Simulation summary

Calculations on the reaction HCl(g) → Cl(surface) + 1/2 H2(g) on Cl adsorbed on clean Rh(111), coverage 1.3 nm⁻² (A = 0.75 nm² per surface cell) with r2SCAN+rVV10 (remark: this method missed its lab check; its electronic state is in doubt; r2SCAN+rVV10's magnetism here may be an artefact) yield a coverage-averaged reaction energy, 0 → this coverage of -1.48 eV.
With HSE06//r2SCAN+rVV10, we obtain for the reaction N(surface) + 3 HF(g) → 3 F(surface) + NH3(g) on GaN(10-10), starting from the clean surface, with 1.0 N per nm² each exchanged for 3 F (A = 0.99 nm² per surface cell) (remark: not checked against measurements) a coverage-averaged reaction energy, 0 → this coverage of -3.98 eV.
Calculations on the reaction HF(g) → HF(surface, split or whole) on rutile-type SnO2(110) slab with 4.7 HF per nm² adsorbed on its originally bare surface (A = 1.29 nm² per surface cell) with HSE06//r2SCAN+rVV10 (remark: not checked against measurements; sensitive to the slab's thickness) yield a coverage-averaged reaction energy, 0 → this coverage of -1.79 eV and an average reaction energy from 3.1 per nm² to this coverage of -1.58 eV.
With RPBE//r2SCAN+rVV10, we obtain for the reaction 1/2 H2(g) → H(surface) on Ge(111), with one H on each top Ge atom, after adsorbing 9.6 H per nm² (1.25 nm² cell) (remark: r2SCAN+rVV10 missed its lab check on metals; a rebuilt layer, which a real surface needn't reach) a coverage-averaged reaction energy, 0 → this coverage of 0.24 eV and an average reaction energy from 6.4 per nm² to this coverage of 0.21 eV.
Calculations on the reaction 1/2 O2(g) → O(surface) on O/CoSi2(111) (Si-Co-Si trilayer termination) at 8.2 O nm⁻², from the clean surface (A = 1.10 nm² per surface cell) with rev-vdW-DF2//r2SCAN+rVV10 (remark: not checked against measurements; a rebuilt layer, which a real surface needn't reach) yield a coverage-averaged reaction energy, 0 → this coverage of -3.66 eV and an average reaction energy from 3.6 per nm² to this coverage of -3.79 eV.
With RPBE//r2SCAN+rVV10, we obtain for the reaction S(g) → S(surface) on TiN(100) slab, initially bare, with S surface coverage of 2.8 atoms per square nanometre (A = 0.71 nm² per surface cell) (remark: not checked against measurements; a rebuilt layer, which a real surface needn't reach) a coverage-averaged reaction energy, 0 → this coverage of -3.45 eV.
Calculations on the reaction HCl(g) → HCl(surface, split or whole) on H-passivated Si(110) slab, one H per top Si atom, with 4.8 HCl per square nanometre adsorbed on it (A = 1.25 nm² per surface cell) with r2SCAN+rVV10 (remark: this method missed its lab check on metals; a rebuilt layer, which a real surface needn't reach) yield an average reaction energy from 3.2 per nm² to this coverage of -0.76 eV.
With RPBE//r2SCAN+rVV10, we obtain for the reaction HF(g) → HF(surface, split or whole) on restructured clean β-Si3N4(0001) after a surface uptake of 6.0 HF nm⁻² (A = 1.50 nm² per surface cell) (remark: not checked against measurements; a rebuilt layer, which a real surface needn't reach; its edge-sharing tetrahedra may be unusually reactive) a coverage-averaged reaction energy, 0 → this coverage of -3.37 eV and an average reaction energy from 4.7 per nm² to this coverage of -3.60 eV.
With HSE06//r2SCAN+rVV10, we obtain for the reaction 1/2 O2(g) → O(surface) on 4H-SiC(000-1) surface with every top C atom bearing one H, once 1.0 O/nm² have been adsorbed (A = 0.98 nm² per surface cell) (remark: r2SCAN+rVV10 missed its lab check on metals; a rebuilt layer, which a real surface needn't reach; on the hexagonally stacked one of this polytype's two terraces) a coverage-averaged reaction energy, 0 → this coverage of -1.56 eV.
Calculations on the reaction 1/2 Cl2(g) → Cl(surface) on Cl adsorbed on clean Au(100), coverage 0.7 nm⁻² (A = 1.34 nm² per surface cell) with r2SCAN+rVV10 (remark: this method missed its lab check) yield a coverage-averaged reaction energy, 0 → this coverage of -1.57 eV.
Calculations on the reaction H2O(g) → O(surface) + H2(g) on GaAs(110) slab, initially bare, with O surface coverage of 0.7 atoms per square nanometre (A = 1.35 nm² per surface cell) with (RPA+rSE)@PBEsol//r2SCAN+rVV10 (remark: r2SCAN+rVV10 missed its lab check on metals; a rebuilt layer, which a real surface needn't reach) yield a coverage-averaged reaction energy, 0 → this coverage of 0.30 eV.
With RPBE//r2SCAN+rVV10, we obtain for the reaction N(surface) + O2(g) → 2 O(surface) + 1/2 N2(g) on ZrN(100), starting from the clean surface, with 4.8 N per nm² each exchanged for 2 O (A = 0.84 nm² per surface cell) (remark: not checked against measurements; a rebuilt layer, which a real surface needn't reach) a coverage-averaged reaction energy, 0 → this coverage of -5.91 eV.
Calculations on the reaction 1/2 S2(g) → S(surface) on S adsorbed on clean Ru(10-10), coverage 17.4 nm⁻² (A = 0.92 nm² per surface cell) with rev-vdW-DF2//r2SCAN+rVV10 (remark: r2SCAN+rVV10 missed its lab check; a rebuilt layer, which a real surface needn't reach; r2SCAN+rVV10's magnetism here may be an artefact) yield a coverage-averaged reaction energy, 0 → this coverage of -1.98 eV and an average reaction energy from 13.1 per nm² to this coverage of -0.75 eV.
With RPBE//r2SCAN+rVV10, we obtain for the reaction HI(g) → I(surface) + 1/2 H2(g) on I adsorbed on clean Nb(110), coverage 13.0 nm⁻² (A = 0.92 nm² per surface cell) (remark: r2SCAN+rVV10 missed its lab check; a rebuilt layer, which a real surface needn't reach) a coverage-averaged reaction energy, 0 → this coverage of -1.01 eV.
With RPBE//r2SCAN+rVV10, we obtain for the reaction HBr(g) → Br(surface) + 1/2 H2(g) on initially bare Ir(100), after adsorbing 6.8 Br per nm² (1.18 nm² cell) (remark: r2SCAN+rVV10 missed its lab check) a coverage-averaged reaction energy, 0 → this coverage of -0.91 eV.
Calculations on the reaction HCl(g) → Cl(surface) + 1/2 H2(g) on 4.9 Cl atoms nm⁻² on initially bare Si0.5Ge0.5(100) with p(2×2) buckled dimers (A = 1.23 nm² per surface cell) with rev-vdW-DF2//r2SCAN+rVV10 (remark: r2SCAN+rVV10 missed its lab check on metals; one random arrangement of the alloy) yield a coverage-averaged reaction energy, 0 → this coverage of -1.42 eV.